Q: What does HSE06-D3(BJ)//r2SCAN+rVV10 give for the reaction O-H* + O-Ti(NMe2)3* → (O)2Ti(NMe2)2* + HNMe2 (later ligand exchange; following O-H* + Ti(NMe2)4 → O-Ti(NMe2)3* + HNMe2; the grafted Ti is bonded to one O of the surface) on Si(100)-(2×1):OH,H (1 OH + 1 H per dimer, all OH on one side of the row) (1.18 nm² cell) (remark: its k-points omit Γ, so the gap may be too wide)?
A: The calculated thin-slab band gap with surface states for the starting surface is 1.98 eV, the slab HOMO energy vs. vacuum before reaction is -4.67 eV and the lowest unoccupied eigenvalue of the slab prior to the step (E_vac = 0) is -2.69 eV.

Task: estimate the r2SCAN result for a Zn atom (bonded to 4 O; 2.74 Å from the defect) at an O vacancy holding two H (charge +2; as one H on metal and a hydroxyl; the missing O was bonded to 2 Ga and 1 Zn; nearest metals Ga at 1.8 Å, Ga at 1.9 Å, Zn at 2.6 Å, Zn at 3.2 Å and Ga at 3.4 Å) in amorphous oxide with a metal composition of In:Ga:Zn = 1:3:6 (remark: not checked against measurements; a learned potential made the glass; without the cell's charged background, about 0.2 eV higher per unit of positive charge; with the core hole its sign may differ).
Answer: ΔE_B(Zn 1s, initial state) with respect to the pristine-film Zn average 0.01 eV and Zn 1s BE shift (initial state only, same atom, defective minus pristine) 0.28 eV

Q: What does rev-vdW-DF2 give for the saddle point for N diffusing into ferromagnetic Co(0001) (the most weakly bound atom of an adsorbed layer of 4.2 N atoms/nm² (2 per cell), with the others left on the surface, between its most stable site up to 2.15 Å deep and that 2.15 to 4.3 Å deep)?
A: The vibrational wavenumber of N in the frozen host (lower of two modes normal to the path) is 726 cm-1 and the higher of the two N vibrational frequencies perpendicular to the path (host atoms fixed) is 739 cm-1.

Q: What does RPBE give for a single Pt adatom on the Pd(100) surface (remark: the same calculation in r2SCAN+rVV10 missed its lab check on barriers; the slab's magnetism may be an artefact)?
A: The hopping barrier along the easiest diffusion direction is 0.919 eV and the exchange diffusion barrier with a surface atom is 0.621 eV.

Q: What does r2SCAN give for Si at the Σ19 (331)[1-10] symmetric tilt grain boundary in fcc Al (one solute atom per 0.87 nm²) (remark: only its sign was checked against measurements)?
A: The change in Griffith work of interfacial separation per solute atom (Rice-Wang, negative if embrittling), solute at the energetically preferred site on either fracture surface is -0.19 eV and the change in the Griffith work of interfacial separation due to the solute (most stable site on either fracture surface) is -0.04 J/m².

Task: estimate the r2SCAN result for an indium-for-titanium substitution (In(Ti)) in cubic strontium titanate (Pm-3m, cubic).
Answer: distance between In and its nearest neighbor O in the +1 charge state 2.05 Å and off-center displacement of In (charge state +1) 0.04 Å

Task: estimate the rev-vdW-DF2 result for monolayer HfSe2 on a polar monolayer of α-In2Se3-type In2Te3 (2×2 on √3×√3 cells, rotated by 30°, the polar layer strained to fit, the polar layer's dipole away from HfSe2, which lies on its sixfold side) (remark: not checked against measurements).
Answer: vacuum-aligned VBM (upper-side vacuum) -5.680 eV and E_CBM w.r.t. the vacuum above the top surface -5.201 eV

Task: estimate the harmonic transition-state theory on rev-vdW-DF2 result for the reaction AlCl* + H* → Al* + HCl* on Al/Cu-terminated η2-CuAl(001) (axes b < c < a) (remark: this method missed its lab check on barriers).
Answer: base-10 logarithm of the per-site forward rate constant in s⁻¹ at 200 °C and unit coverages -5.5, base-10 logarithm of the per-site forward rate constant in s⁻¹ at 300 °C and unit coverages -2.2, base-10 logarithm of the per-site forward rate constant in s⁻¹ at 400 °C and unit coverages 0.1 and log₁₀(k_−1/s⁻¹), reverse step, per site with θ = 1 for each reacting adsorbate, T = 300 °C 10.6

Q: What does LAK on r2SCAN geometries give for an In atom (bonded to 6 O; 3.62 Å from the defect) at interstitial H (charge -1; as H on metal; nearest metals Ga at 1.6 Å, In at 2.0 Å, In at 3.3 Å, Ga at 3.4 Å and Ga at 3.5 Å) in amorphous indium-gallium oxide (1:5 In:Ga) (remark: such values missed their lab check, which had only other elements; a learned potential made the glass; usually not the lowest form at this charge)?
A: The quadrupole coupling constant C_Q of ¹¹⁵In is 119 MHz.

Task: estimate the HSE06 (relaxed in HSE06) result for interstitial Cl in a-InGaZnO4 at a reduced density of 5.53 g/cm³ (mean over sites) (remark: a learned potential made the glass; not checked against measurements; a lower hop is often missed; one hop doesn't show how mobile it is).
Answer: minimum E_a for a single Cl hop (q = -1) 1.00 eV

Task: estimate the r2SCAN on HSE06 geometries result for a defect pair of a carbon-for-boron substitution and an oxygen-for-nitrogen substitution (C(B)–O(N)) in c-boron nitride (charge -1, spin 1/2, about Cs symmetry, nucleus: B with 4 N at 1.52 to 1.59 Å, 2.11 Å from the atom with the most spin, mean of 2 alike) (remark: in a test radical the isotropic part was over 25% off the all-electron value).
Answer: isotropic component of the boron-11 hyperfine interaction 10.8 MHz and A_dip(¹¹B) (A∥ = A_iso + 2A_dip) 0.94 MHz

Q: What does harmonic transition-state theory on rev-vdW-DF2 give for the reaction HCHO* → CH2* + O* on Mo(110) precovered with 1.1 PhMe per nm² (1.75 nm² cell) (remark: this method missed its lab check on clean surfaces' barriers; any barrier to entering the layer is left out)?
A: The decadic logarithm of the reactive sticking coefficient at 300 °C in the absence of blocking by the layer is 0.0.

Q: What does r2SCAN give for a defect pair of a silicon-for-hafnium substitution and an yttrium-for-hafnium substitution (Si(Hf)–Y(Hf)) in monoclinic hafnium oxide (charge -1) (remark: such values missed their lab check)?
A: The initial-state O 1s core-level binding energy shift relative to the pristine crystal for an atom 0.5 Å from the defect center is 0.03 eV, the initial-state O 1s core-level binding energy shift relative to the pristine crystal for an atom 2.6 Å from the defect center is -0.46 eV, the initial-state O 1s ΔBE referenced to the defect-free host (1 atom, distance to defect center 2.7 Å, algebraic minimum over 2 nonequivalent sites at that distance) is -0.07 eV, the initial-state chemical shift of the oxygen 1s binding energy, referenced to the perfect lattice, for the atom with the higher value of 2 distinct kinds lying 2.7 Å from the centre of the defect is 0.48 eV, the initial-state O 1s ΔBE referenced to the defect-free host (1 atom, distance to defect center 2.8 Å, algebraic minimum over 2 nonequivalent sites at that distance) is -0.53 eV and the initial-state chemical shift of the oxygen 1s binding energy, referenced to the perfect lattice, for the atom with the higher value of 2 distinct kinds lying 2.8 Å from the centre of the defect is 0.45 eV.

Task: estimate the binary-encounter-Bethe (BEB) theory on G0W0 levels//ωB97X-D3(BJ) result for gaseous Nb(O)H (name: hydridooxoniobium) (remark: not checked against measurements).
Answer: total electron-impact ionization cross section at 50 eV 7.76 Å², total electron-impact ionization cross section at 70 eV 8.01 Å², total electron-impact ionization cross section at 100 eV 7.72 Å², total electron-impact ionization cross section at 200 eV 6.14 Å², total electron-impact ionization cross section at 500 eV 3.63 Å² and total electron-impact ionization cross section at 1000 eV 2.21 Å²

Q: What does r2SCAN give for an O atom (bonded to 2 In and 1 Ga; 3.34 Å from the defect) at an O vacancy (charge 0; the missing O was bonded to 3 Ga; nearest metals Ga at 1.5 Å, Ga at 1.6 Å, Ga at 2.6 Å, In at 3.1 Å and Ga at 3.4 Å) in amorphous indium-gallium oxide (1:2 In:Ga) (remark: not checked against measurements; a learned potential made the glass; with the core hole its sign may differ)?
A: The ΔE_B(O 1s, initial state) with respect to the pristine-film O average is -0.84 eV and the O 1s BE shift (initial state only, same atom, defective minus pristine) is -0.30 eV.

Q: What does r2SCAN+rVV10 give for wurtzite AlN co-doped with Zn (8.33% of cation sites) and Zr (8.33% of cation sites) ((0001) film at +3% biaxial strain, one quasi-random Al40Zn4Zr4N48 cell, uniform polarization reversal through the layered hexagonal structure) (remark: this method missed its lab check; real films switch at far lower fields)?
A: The forward intrinsic coercive field (maximum-slope estimate from the switching path) is 18.4 MV/cm and the intrinsic switching field from the maximum slope of the energy path, backward is 18.9 MV/cm.

Task: estimate the rev-vdW-DF2 result for BH2N(C(CH3)(NCH3))(CH3) adsorbed at the (111) facet of Ni (remark: this method missed its lab check on binding energies; a lower, chelated state may have been missed).
Answer: harmonic ΔG_ads at 400 °C, 10 Pa -0.21 eV

Q: What does ωB97M-V//r2SCAN+rVV10 give for NH2 on GaN(0001) with one in four top Ga atoms left bare and the other three H-capped (coverage 0.95 per nm², reacted: NH3 (with H from the surface, on Ga)) (remark: not checked against measurements; the slab has an unscreened polarization field; other products may be lower)?
A: The adsorption energy of the reacted state relative to the gas-phase molecule (negative if exothermic) is -3.23 eV.

Q: What does r2SCAN give for SiGe:Be (F-43m, [Be] = 1.5×10²¹ cm⁻³, 6.25% of the Si sublattice) (ordered alloy, periodic array of neutral dopants, at the undoped r2SCAN lattice, no spin-orbit coupling) (remark: not checked against measurements)?
A: The change in VBM energy due to doping, with the host atom cores as reference is 0.289 eV, the remaining spectral weight at the top of the valence band is 94 %, the Be character at the top of the valence band is 4.2 %, the doping-induced conduction band edge shift (aligned at the host cores) is 0.177 eV, the spectral weight retained by the conduction band edge is 98 % and the Be character at the bottom of the conduction band is 1.1 %.

Q: What does rev-vdW-DF2 give for SiH4 adsorbed on Si-terminated MnP-structured RhSi(011) (b < a < c) precovered with 15.2 Si nm⁻² (1.58 nm² cell) (remark: this method missed its lab check on clean surfaces; it binds differently on the clean surface)?
A: The ΔE_ads relative to the clean surface (positive = weaker adsorption) is 0.13 eV.

Q: What does ωB97M-V/SMD//B3LYP-D4 give for the first transition state in the aqueous cleavage of the Ti-O bond of TiF3-OSi(OH)3 (a cluster model of a silicate of Ti) by HF2⁻ (3 further explicit waters, etchant at 1 mol/L, a path on which the metal first binds the new group; at this point: Ti-F forms and H transfer)?
A: The Wiberg bond order between the central Ti and the leaving O is 0.93, the IAO atomic charge at the Ti centre is 1.65 e, the q_IAO(leaving O) is -0.88 e and the Wiberg bond index of the forming Ti–F bond is 0.06.

Task: estimate the HSE06-D3(BJ)//r2SCAN+rVV10 result for the ligand transfer F* + HCl → Cl* + HF, which hands Cl to a top Al atom (originally bonded to 5 F) on α-AlF3(01-12) at its fivefold site (1.92 nm² cell) (remark: r2SCAN+rVV10 missed its lab check on barriers; no saddle was found; the ligand ends on another atom).
Answer: E(TS) − E(adsorbed state) 1.24 eV

Q: What does r2SCAN+rVV10 give for an O atom (in COS; bonded to C, and to Si of the surface; accepting an H bond from O) of reacted COS (turned into C2H3OS (with CH3 from the slab, on Si)) on (101) surface of α-cristobalite SiO2 bearing 2.4 trimethylsiloxy and 2.4 OH groups per square nanometer (coverage 0.61 per nm²) (remark: one of several forms of this termination; other products may be lower)?
A: The O-C bond distance is 1.33 Å, the O(adsorbate)-Si(surface) bond distance is 1.71 Å, the H···A contact length of the accepted hydrogen bond (D = O) is 2.24 Å and the vertical offset Δz from the highest non-H atom of the pre-adsorption surface is -1.0 Å.

Task: estimate the rev-vdW-DF2//r2SCAN+rVV10 result for the etch step H(g) → H (on the site's own Ge), with the surface's Ge-Ge parted (the first reaction of H• near the Ge-Ge back bond of (*Ge)(*GeF)GeF2; once the site has reacted with 1 F2) on Ge(110), with one F on each top Ge atom (1.36 nm² cell) (remark: not checked against measurements).
Answer: ΔE_rxn (separated reactants → product) -1.60 eV